First-principles data

With r2SCAN+SOC, we obtain for Li13Ge5 (space group P-3m1) (remark: doubtful: it includes the strain energy of another functional's geometry) a formation energy of -0.39 eV/atom.

With TPSS, we obtain for tetragonal Cd2SeTe (space group P4/nmm) (starting structure Pmn2_1) (remark: doubtful: it includes the strain energy of another functional's geometry) a formation energy of -0.37 eV/atom.

With LDA, we obtain for monoclinic BiNa6SbO8 (space group P2) (remark: doubtful: it includes the strain energy of another functional's geometry) a formation energy of -1.78 eV/atom.

With PET-OMAD-S (machine-learned potential), we obtain for rhombohedral Al2In2AsSb3 (space group R3m) a formation energy of -0.11 eV/atom.

With PBEsol, we obtain for monoclinic RuMoTi2 (space group P2/m) a formation energy of -0.27 eV/atom.

With LDA, we obtain for orthorhombic Ti2PbCaO6 (space group Pmm2) (remark: doubtful: it includes the strain energy of another functional's geometry) a formation energy of -3.01 eV/atom.

Calculations on tetragonal YSi2NbO8 (space group I-4m2) with r2SCAN (remark: doubtful: it includes the strain energy of another functional's geometry) yield a formation energy of -3.20 eV/atom.

Calculations on tetragonal Zn2HfBa (space group P4/mmm) with PBEsol yield a formation energy of -0.06 eV/atom.

With LDA, we obtain for monoclinic AlYN2 (space group C2/m) (remark: doubtful: it includes the strain energy of another functional's geometry) a formation energy of -1.58 eV/atom.

Calculations on monoclinic W2MoTa (space group P2/m) with r2SCAN+SOC (remark: doubtful: it includes the strain energy of another functional's geometry) yield a formation energy of -0.08 eV/atom.

With LAK, we obtain for monoclinic SiC (silicon carbide) (space group Cm) (remark: doubtful: it includes the strain energy of another functional's geometry) a formation energy of 0.42 eV/atom. When SiC (phase not stated) is measured, the formation enthalpy is -65.3 kJ/mol (298 K, marked uncertain).

With PBE, we obtain for monoclinic Ti2HfN3 (space group P21/m) a formation energy of -1.73 eV/atom.

Calculations on monoclinic CuNa2Ge2O6 (space group P21/c) with PBE yield a formation energy of -1.53 eV/atom.

With PBE, we obtain for orthorhombic YGa3N4 (space group Amm2) (remark: doubtful: it includes the strain energy of another functional's geometry) a formation energy of -0.59 eV/atom.

Calculations on LiPdAl2 (space group Fm-3m) with SCAN yield a formation energy of -0.78 eV/atom.

With PBEsol, we obtain for tetragonal PbGeSi4N8 (space group I-4) a formation energy of -0.58 eV/atom.

With LDA, we obtain for trigonal Sn2CuAu (space group P-3m1) a formation energy of -0.17 eV/atom.

Calculations on cubic SnAlMo6 (space group Pm-3) with PBE yield a formation energy of -0.08 eV/atom.

With r2SCAN, we obtain for tetragonal NbZrSr2O6 (space group P4/mmm) a formation energy of -3.35 eV/atom.

With LDA, we obtain for orthorhombic SnHfO4 (space group Cmmm) a formation energy of -2.94 eV/atom.

With PBEsol, we obtain for trigonal HgMgAsBr (space group P3m1) a formation energy of -0.42 eV/atom.

Calculations on cubic MoCaSr2O6 (space group Fm-3m) with PBEsol yield a formation energy of -2.72 eV/atom.

With PBE+D3(BJ), we obtain for orthorhombic AuO2 (gold dioxide) (space group Cmcm) (remark: doubtful) a formation energy of 0.27 eV/atom.

Calculations on NbSn2S5Se (space group P3m1) with PBE+D3(BJ) yield a formation energy of -0.66 eV/atom.